DFT results

| formula | functional | interface energy [J m-2] |
|---|---|---|
| Rh2Ge contact on GaAs (001) | r2SCAN | 0.851 |